Calculated properties

ordered W0.5Mo0.5SiC2 in P3m1, +2% uniaxial deformation along [0001] by PET-OMat-S (machine-learned potential) → min. optical phonon freq. at Γ (imag. as negative) 48.99 cm⁻¹
Na2TeI6 in P-31m, cell parameters taken from Ag2TeI6 by optB88-vdW → min. optical phonon freq. at Γ (imag. as negative) 28.96 cm⁻¹